{"compound": "TmPtP", "space_group": "P-6m2", "system": "neutral P-on-Pt antisite, 24-atom cell", "method": "DFT-PBEsol", "density of states within about 0.4 eV of the Fermi level [states/eV per atom]": 2.476, "spin polarisation near the Fermi level [%]": -80.78, "net spin moment of the cell [μB]": 11.73, "largest spin moment on one atom [μB]": 1.422}
{"compound": "SnGe3", "space_group": "Imm2", "system": "(010) surface, 6.8 Å film, hydrogen-capped", "method": "DFT (LDA)", "work function [eV]": 4.3}
{"compound": "ReSSe3W", "system": "sheet", "method": "TASK", "remark": "doubtful", "work function [eV]": 3.8}
{"compound": "NiPd3Si4", "space_group": "Pm", "system": "Ge substitutional on Si (site 2 of 4), 1 in 16", "method": "DFT-r2SCAN", "substitution energy [eV]": 0.3}
{"compound": "NiPtTiZn", "space_group": "I-4m2", "method": "SevenNet-0 (machine-learned potential)", "remark": "doubtful: it relaxed to a cell whose proportions differ from the given one's by over 8%", "formation energy [eV per atom]": -0.6}
{"compound": "Cu2HgSe2SnTe2", "space_group": "C2", "method": "PET-OMAD-S (machine-learned potential)", "shear modulus (Hill average) [GPa]": 17.90, "Young's modulus (Hill average) [GPa]": 48.30, "Poisson's ratio (Hill average)": 0.349}
{"compound": "YHfCoAs2", "space_group": "P63mc", "method": "PET-OMat-S+D3(BJ) (machine-learned potential)", "elastic constant C44 [GPa]": 85.59, "Poisson's ratio (Hill average)": 0.258, "longitudinal speed of sound in a polycrystal [km/s]": 5.008, "transverse speed of sound in a polycrystal [km/s]": 2.859, "elastic Debye temperature [K]": 359.5}
{"compound": "AuFePd2(110) slab", "space_group": "P4/mmm", "system": "5.9 Å film", "method": "rMS-RPBEl", "density of states within about 0.2 eV of the Fermi level [states/eV per atom]": 0.613, "spin polarisation near the Fermi level [%]": -52.62, "largest spin moment on one atom [μB]": 3.363}
{"compound": "GaNiV4", "space_group": "Cmmm", "method": "DFT (LDA)", "remark": "doubtful: it includes the strain energy of another functional's geometry", "formation energy [eV per atom]": -0.2}
{"compound": "BiCs2LaSe4", "space_group": "P2/m", "method": "DFT-r2SCAN", "hole mass (harmonic mean over directions) [m_e]": 0.577, "shear modulus (Hill average) [GPa]": 18.88, "Young's modulus (Hill average) [GPa]": 47.85, "Poisson's ratio (Hill average)": 0.268, "longitudinal speed of sound in a polycrystal [km/s]": 3.304, "transverse speed of sound in a polycrystal [km/s]": 1.861}
{"compound": "CaLa27Zr4", "space_group": "Pm-3m", "method": "DFT-PBEsol", "density of states within about 0.4 eV of the Fermi level [states/eV per atom]": 1.493}
{"compound": "Mn5Ir", "space_group": "P-62m", "method": "MACE-MPA-0 (machine-learned potential)", "elastic constant C44 [GPa]": 65.86, "Poisson's ratio (Hill average)": 0.279, "longitudinal speed of sound in a polycrystal [km/s]": 5.219, "transverse speed of sound in a polycrystal [km/s]": 2.890, "elastic Debye temperature [K]": 423.4}
{"compound": "Sn2GeSi11", "space_group": "Cm", "system": "neutral Si vacancy (site 7 of 11), 42-atom cell, from the pure elements", "method": "DFT-PBEsol", "formation energy [eV]": 2.9}
{"compound": "Br5Cs2Ni(100) slab", "space_group": "I4mm", "system": "15.0 Å film", "method": "DFT-PBEsol", "net magnetic moment [μB per atom]": 0.1}
{"compound": "Ti3CoIr2Rh3Al3", "space_group": "Imm2", "method": "DFT-r2SCAN", "transverse speed of sound in a polycrystal [km/s]": 3.364, "elastic Debye temperature [K]": 465.6}
{"compound": "MgCu2O3", "space_group": "Pmmn", "system": "Al substituting for Mg, 1 in 8", "method": "DFT (LDA)", "remark": "doubtful: it includes the strain energy of another functional's geometry", "substitution energy [eV]": -1.2}
{"compound": "La6NbO12", "space_group": "R-3", "method": "HSEsol+SOC", "density of states within about 0.4 eV of the Fermi level [states/eV per atom]": 0.612}
{"compound": "Co5Ru", "space_group": "P-3m1", "method": "DFT-r2SCAN", "lattice constant a [Å]": 2.547, "lattice constant c [Å]": 24.23}
{"compound": "AlBNP(11-20) slab", "space_group": "P3m1", "system": "6.3 Å film", "method": "DFT-r2SCAN", "surface energy [J/m²]": 1.4}
{"compound": "Sr5Pd2Sn", "space_group": "Fmmm", "system": "Bi substituting for Sn, 1 in 4", "method": "DFT-HSE06", "density of states within about 0.4 eV of the Fermi level [states/eV per atom]": 0.512}
{"compound": "Al2Ga2PSb3", "space_group": "Amm2", "method": "DFT-PBEsol", "formation energy [eV per atom]": -0.1}
{"compound": "AlLi5S4", "space_group": "P21/m", "system": "neutral Al on the S site (site 2 of 3), 40-atom cell", "method": "DFT-HSE06", "theoretical widest gap near the Fermi level [eV]": 1.649, "theoretical gap between filled and empty levels [eV]": 1.337, "net spin moment of the cell [μB]": 1, "largest spin moment on one atom [μB]": 0.225}
{"compound": "HfFeNi4", "space_group": "R3m", "method": "rVV10", "density of states within about 0.4 eV of the Fermi level [states/eV per atom]": 0.980, "spin polarisation near the Fermi level [%]": -48.46, "largest spin moment on one atom [μB]": 2.396}
{"compound": "Al2Ru", "space_group": "I4/mmm", "system": "Cd substitutional on Al, 1 in 32", "method": "SCAN", "substitution energy [eV]": 2.2}